ZnF2(110) [P4_2/mnm] on a ZnO(10-10) [P6_3mc] substrate was studied in r2SCAN+rVV10, where its ideal work of separation (W_sep) equals 1.18 J/m2, its shortest interatomic distance across the interface equals 1.94 angstrom and its interfacial dipole shift equals 1.31 eV.

Within r2SCAN, tetragonal NaLaO2 (space group I4_1/amd, No. 141) is found to have a calculated density of 4.90 g/cm^3, a formation energy ΔEcp relative to the most competing phases of -68 meV atom⁻¹ and an atomization energy per atom of 5.56 eV per atom.

the CuI(110) [F-43m]/InP(110) [F-43m] heterojunction was studied in r2SCAN+rVV10 with HSE06 band edges, where its VBO (film − the substrate) equals 0.124 eV and its CBO (film − the substrate) equals 1.30 eV.

Within HSE06 with spin–orbit coupling, a GaN/AlxGa1−xN (x = 0.9375) heterostructure, strained to GaN (0001) (remark: this method failed a lab check: barrier for holes) is found to have a VBO (first layer − the second layer) of 0.492 eV.

Within HSE06 with spin–orbit coupling, a GaAs1−xSbx (x = 0.25)/In0.5Ga0.5As0.125P0.875 heterostructure, strained to GaAs (001) is found to have a CBO (second layer − the first layer) of 0.0999 eV, a VBO (first layer − the second layer) of 0.742 eV, a theoretical bandgap of the first layer of 0.941 eV and a theoretical bandgap of the second layer of 1.78 eV.

Within r2SCAN+rVV10, GdGaO3(001) [Pnma] on a Cu2GeSe3(010) [Cc] substrate is found to have an ideal work of separation (W_sep) of 1.25 J/m2, a shortest interatomic distance across the interface of 1.86 angstrom and an interfacial dipole shift of -1.42 eV.

Within r2SCAN+rVV10 with HSE06 band edges, a film of Pt(110) [Fm-3m] on SnF4(001) [I4/mmm], fit 2 (remark: this method failed a lab check: a barrier's change between two metals on one substrate) is found to have an electron injection barrier of 0.0788 eV and a hole injection barrier of 5.46 eV.

the CaI2(0001) [P-3m1]/HfGeTe4(010) [Cmc2_1] heterojunction was studied in r2SCAN+rVV10 with HSE06 band edges, where its VBO (film − the substrate) equals -2.21 eV and its CBO (film − the substrate) equals 1.41 eV.

TiRu(110) [Pm-3m] on a BaSnO3(100) [Pm-3m] substrate was studied in r2SCAN+rVV10, where its shortest interatomic distance across the interface equals 1.93 angstrom and its interfacial dipole shift equals 0.491 eV.

Within r2SCAN+rVV10, Mo2C(010) [Pbcn] on a Li3Sb(111) [Fm-3m] substrate (remark: this method failed a lab check: work of separation) is found to have an ideal work of separation (W_sep) of 2.00 J/m2.

Within r2SCAN+rVV10, a film of Pd(111) on C-ended WC(0001) is found to have a separation work of 4.79 J/m2, an effective work of adhesion min(W_sep, 2γ_metal) of 3.78 J/m2, a θc of 0 deg and an interfacial spacing d of 1.57 angstrom.

Within r2SCAN+rVV10, Pbam Ru5Si3(100) on R-3c GaF3(0001) is found to have a shortest interatomic distance across the interface of 1.71 angstrom and an interfacial dipole shift of -3.24 eV.